Simulation summary

r2SCAN gives InLaF6 (space group Fm-3m) (+2% equibiaxial strain in (001), other strain components zero) an E_strain of 10.40 meV/atom and a half-trace of the in-plane stress tensor (compression negative) of 3.680 GPa.

PET-OMat-S (machine-learned potential) gives CoPt3 (space group Pm-3m) (+1.2% shear strain between [110] and [001]) an E_strain of 0.679 meV/atom and a shear stress τ of 1.226 GPa.

PBEsol predicts that alpha-zinc pyrovanadate (-1.5% [001] uniaxial strain, lateral dimensions fixed) has an E_strain of 1.375 meV/atom and an applied uniaxial stress (σ > 0 for tension) of -2.197 GPa.

SevenNet-0 (machine-learned potential) gives CdBe7S5Se3 (space group P3m1) (+1.5% biaxial strain in the (0001) plane, other dimensions held) an E_strain of 3.715 meV/atom and a half-trace of the in-plane stress tensor (compression negative) of 2.290 GPa.

r2SCAN predicts that 2H-Si0.5Ge0.5 (-1.2% biaxial strain parallel to (0001)) has an E_strain of 4.423 meV/atom and a half-trace of the in-plane stress tensor (compression negative) of -2.720 GPa.

PET-OMat-S (machine-learned potential) gives Rh3AsP (space group I212121) (+0.8% biaxial strain parallel to (100)) an E_strain of 1.669 meV/atom and a half-trace of the in-plane stress tensor (compression negative) of 2.253 GPa.

r2SCAN gives AuCs2As (space group Cmcm) (+0.75% biaxial strain parallel to (001)) an E_strain of 0.462 meV/atom and a half-trace of the in-plane stress tensor (compression negative) of 0.263 GPa.

r2SCAN predicts that HfCu2BaS4 (space group I222) (+2.4% [100] uniaxial strain, lateral dimensions fixed) has an E_strain of 3.551 meV/atom and an applied uniaxial stress (σ > 0 for tension) of 1.940 GPa.

GFN1-xTB (tight binding) gives Al3P2As (space group I-4m2) (+0.5% biaxial strain parallel to (001)) an E_strain of 0.321 meV/atom and a half-trace of the in-plane stress tensor (compression negative) of 0.471 GPa.

vdW-DF3-opt2 predicts that CaN2Cl2 (space group C2/m) (+2.4% biaxial strain parallel to (001)) has an E_strain of 2.889 meV/atom and a half-trace of the in-plane stress tensor (compression negative) of 0.798 GPa.

AM05 gives Cd2ZnTe3 (space group P3m1) (-0.5% biaxial strain in the (0001) plane) an E_strain of 0.399 meV/atom and a half-trace of the in-plane stress tensor (compression negative) of -0.387 GPa.

rVV10 gives Se2S (space group C2) (-0.5% biaxial strain parallel to (010)) (remark: doubtful: it relaxed to a cell whose proportions differ from the given one's by over 8%) an E_strain of 0.250 meV/atom and a half-trace of the in-plane stress tensor (compression negative) of -0.313 GPa.

SevenNet-l3i5 (machine-learned potential) predicts that PtZr6Sb2 (space group P-62m) (+2.4% biaxial strain parallel to (11-20)) has an E_strain of 8.397 meV/atom and a half-trace of the in-plane stress tensor (compression negative) of 2.452 GPa.

r2SCAN+D3(BJ) predicts that NbLa2KO6 (space group C2/m) (+3% equibiaxial strain in (010), other strain components zero) has an E_strain of 18.99 meV/atom and a half-trace of the in-plane stress tensor (compression negative) of 5.862 GPa.

LDA gives tin sesquioxide (space group C2/m) (+2% biaxial strain parallel to (001)) an E_strain of 4.965 meV/atom and a half-trace of the in-plane stress tensor (compression negative) of 2.629 GPa.

PBEsol predicts that SrNbNO2 (space group I4cm) (-0.5% uniaxial strain along [110]) has an E_strain of 0.262 meV/atom and an applied uniaxial stress (σ > 0 for tension) of -1.306 GPa.

PBEsol predicts that Sr4SbTe2Cl (space group I4/mmm) (-2.4% biaxial strain parallel to (100)) has an E_strain of 11.24 meV/atom and a half-trace of the in-plane stress tensor (compression negative) of -2.315 GPa.

PET-OMAD-S+D3(BJ) (machine-learned potential) predicts that silicon monotelluride (space group Cmc21) (-2% biaxial strain parallel to (010)) (remark: doubtful: it relaxed to a cell whose proportions differ from the given one's by over 8%) has an E_strain of 4.640 meV/atom and a half-trace of the in-plane stress tensor (compression negative) of -1.441 GPa.

PET-MAD-S 1.6 (machine-learned potential) predicts that InAl3As4 (space group P-43m) (-0.8% uniaxial strain along [001]) has an E_strain of 0.234 meV/atom and an applied uniaxial stress (σ > 0 for tension) of -0.442 GPa.

OFR2 gives SnNiLuLi (space group F-43m) (-2% biaxial strain parallel to (001)) an E_strain of 8.337 meV/atom and a half-trace of the in-plane stress tensor (compression negative) of -4.066 GPa.

PBEsol predicts that Ag2Ba2S2Se (space group C2/m) (+1.5% biaxial strain parallel to (001)) has an E_strain of 3.685 meV/atom and a half-trace of the in-plane stress tensor (compression negative) of 1.415 GPa.

PBEsol gives ScK3Cl6 (space group R-3) (+2.4% [0001] uniaxial strain, lateral dimensions fixed) an E_strain of 1.160 meV/atom and an applied uniaxial stress (σ > 0 for tension) of 0.514 GPa.

r2SCAN gives Ga3BP4 (space group P-4m2) (+0.75% biaxial strain in the (001) plane) an E_strain of 1.149 meV/atom and a half-trace of the in-plane stress tensor (compression negative) of 1.345 GPa.

rVV10 gives La2SeF2Cl2 (space group R-3m) (uniaxial strain ∥ [1-100]: -2.4%) an E_strain of 4.020 meV/atom and an applied uniaxial stress (σ > 0 for tension) of -2.361 GPa.